Simulation summary

## rhombohedral Mg4TeSe3 (R-3m, No. 166)
r2SCAN meta-GGA results
ε_∞ (r2SCAN): 6.26

## (1 0 -2) monoclinic Tm2OS2 surface (P21/c, No. 14)
r2SCAN+rVV10 results
remark: 4f levels left out
electron affinity (semilocal DFT): 2.88 eV
IE (semilocal DFT): 5.90 eV

## Ba3BeO3(O2) (Pma2)
a learned potential, on slabs that it relaxed and DFT didn't results
area-weighted surface energy of the Wulff shape (MLIP-relaxed slabs, no DFT relaxation): 0.71 J m-2
fractional contribution of the dominant facet family to the Wulff surface area, using MLFF-relaxed rather than DFT-relaxed slabs: 26 %
Wulff shape flatness (MLIP-relaxed slabs, no DFT relaxation): 1.35
equilibrium crystal shape (ECS) elongation from MLFF-relaxed slabs without DFT relaxation: 1.06
Wulff shape sphericity (MLIP-relaxed slabs, no DFT relaxation): 0.91

## rhombohedral ErAl3Ge3 (erbium aluminum germanide) (R-3, No. 148), (11-23) slab
RPBE results
ΔE_ads(OH) at the RPBE level: -0.94 eV
ΔE_Cl (RPBE): -1.40 eV
RPBE adsorption energy of Cl relative to that of OH: -0.46 eV

## tetragonal KSc(CO3)2 (I-42d, No. 122)
r2SCAN meta-GGA results
volume per atom: 13.8 A^3/atom

## trigonal Ti3Hg2B4 (titanium mercury boride) (P-3m1, No. 164)
r2SCAN meta-GGA results
B_0: 156 GPa

## rhombohedral La2CuAlO6 (lanthanum copper aluminum oxide) (R-3, No. 148)
r2SCAN meta-GGA results
net magnetic moment μ: 0.00 μB per atom

## tetragonal Ni18ThO20 (nickel thorium oxide) (P4/nmm, No. 129)
r2SCAN+U results
B_0: 202 GPa

## monoclinic Ti3O4 (titanium oxide) (C2/m, No. 12)
r2SCAN+U results
B_0: 153 GPa

## orthorhombic CuNiVO4 (copper nickel vanadium oxide) (Cmcm, No. 63)
r2SCAN+U results
computed band gap: 1.44 eV

## CdZn3As4O14 (P21), neutral O vacancy
r2SCAN meta-GGA results
change in total supercell magnetisation on introducing a vacancy: 0.00 Bohr magnetons

## paracostibite cobalt antimony sulfide
an optimally tuned hybrid (PBE-based, with a spin-orbit correction) results
computed difference between the minimum direct gap and the fundamental gap with the optimally tuned hybrid functional: 0.02 eV

## orthorhombic SrLaAlTaO5N (Imm2, No. 44)
r2SCAN meta-GGA results
heat of formation: -3.10 eV per atom

## Pb3S2F2 (I213)
r2SCAN meta-GGA results
density: 6.42 g/cm3
decomposition energy ΔE_d (compound minus competing phases): 162 meV per atom
E_coh: 3.60 eV per atom

## hexagonal CsYO2 (cesium yttrium oxide) (P63/mmc, No. 194), (0001) slab
band alignment in G0W0 (on r2SCAN's bands) results
E_vac − E_VBM (G0W0, lowest-energy surface): 3.23 eV
E_vac − E_CBM (G_0W_0): -1.73 eV

## monoclinic CsBe11Hf12VTe12 (Cm, No. 8)
r2SCAN+rVV10 results
net magnetic moment μ: 0.00 μB per atom

## monoclinic Ba5Ru2O9(O2) (C2/c, No. 15)
r2SCAN+rVV10 results
largest site-resolved magnetic moment: 1.41 Bohr magnetons
saturation magnetization: 0.00 T
lowest energy among non-FM spin configurations, referenced to FM: -38 meV per magnetic atom

## trigonal Ca3Ga3Ge2SbO14 (P321, No. 150)
DFT (PBEsol) results
net magnetic moment μ: 0.00 μB per atom

## tetragonal AuAlTe2 (gold aluminum telluride) (I-42d, No. 122)
r2SCAN+rVV10 results
remark: with spin-orbit coupling
decomposition energy ΔE_d (compound minus competing phases): 53 meV per atom

## tetragonal La2MgO2Se2 (P42/nmc, No. 137)
r2SCAN+rVV10 results
G: 39 GPa
Young's modulus: 100 GPa

## hexagonal NaTaSe2 (sodium tantalum selenide) (P63/mmc, No. 194), (0001) slab, terminated at a different atomic plane
r2SCAN meta-GGA results
remark: may be polar
surface energy: 0.87 J m-2

## rhombohedral MgIn2Te3 (magnesium indium telluride) (R3m, No. 160)
r2SCAN+rVV10 results
net magnetic moment μ: 0.00 μB per atom

## tetragonal CaYO2 (calcium yttrium oxide) (P4/mmm, No. 123)
DFT (PBEsol) results
heat of formation: -2.99 eV per atom

## orthorhombic bismuth metasilicate (Cmc21, No. 36)
r2SCAN, without spin-orbit coupling, over all directions results
effective mass of electrons: 0.52 m0

## (10-10) hexagonal intermetallic Co3Ga surface (P63/mmc, No. 194)
r2SCAN meta-GGA results
remark: on (10−10), next to Co
ΔE‡_diss(NH3*, r²SCAN): 1.35 eV
r2SCAN activation energy for NH3 dissociation from the gas phase: 0.73 eV
r2SCAN dissociative adsorption energy of NH3 (adjacent fragments): 0.11 eV
r2SCAN saddle-point energy for NH3 dissociation: 0.73 eV

## (1 1 1) high-pressure delta-vanadium pentoxide surface, on: anion
r2SCAN+rVV10 results
E_ads(H) on an anion: -1.07 eV

## trigonal Bi2S (bismuth sulfide) (P-3m1, No. 164), (0001) slab
r2SCAN+rVV10 results
work function Φ: 5.25 eV

## cubic K2InIO6 (Fm-3m, No. 225)
r2SCAN meta-GGA results
net magnetic moment μ: 0.00 μB per atom

## tetragonal CdPdIn2Te4 (cadmium palladium indium telluride) (I-42m, No. 121), (1 0 1) slab
r2SCAN meta-GGA results
remark: perhaps lowered by a distortion
surface energy: 0.25 J m-2

## orthorhombic Bi2Mo3O12 (dibismuth trimolybdenum dodecaoxide) (Pba2, No. 32)
r2SCAN meta-GGA results
heat of formation: -1.90 eV per atom

## orthorhombic Cd2ZnTe2Se (Cmc21, No. 36)
r2SCAN+rVV10 results
G: 17 GPa
Young's modulus: 45 GPa

## (1 1 2) orthorhombic intermetallic ZrTl surface (Cmcm, No. 63)
r2SCAN meta-GGA results
surface energy: 1.04 J m-2